Compound	Case	Functional	Ge Bader charge q (ground state) [e]	Δq_Bader(Ge) relative to the pristine bulk [e]
diamond-cubic germanium	Tc at a substitutional site, at the measured lattice, charge -1, atom: Ge with 1 Tc at 2.38 Å and 3 Ge at 2.46 Å, 2.4 Å from the defect	r2SCAN	0.01	0.01